amorphous Ga-Zn oxide (Ga:Zn = 1:5), Zn atom (neighbours O at 1.77 and 1.80 Å; nearest metal Zn at 2.86 Å; 2.45 Å from the defect) at an O vacancy (charge +2; the missing O was bonded to 1 Ga and 2 Zn; nearest metals Ga at 1.8 Å, Zn at 2.1 Å, Zn at 2.5 Å, Zn at 3.2 Å and Zn at 3.6 Å) | r2SCAN meta-GGA (remark: such values missed their lab check; a learned potential made the glass) | electric quadrupole interaction constant C_Q(⁶⁷Zn) -61.0 MHz | electric field gradient asymmetry parameter 0.17
amorphous In-Zn oxide (In:Zn = 1:5), Zn atom (bonded to 4 O at 1.97 to 2.04 Å), defect-free, quenched sample 3 | r2SCAN meta-GGA (remark: such values missed their lab check; a learned potential made the glass) | electric quadrupole interaction constant C_Q(⁶⁷Zn) 20.3 MHz | electric field gradient asymmetry parameter 0.04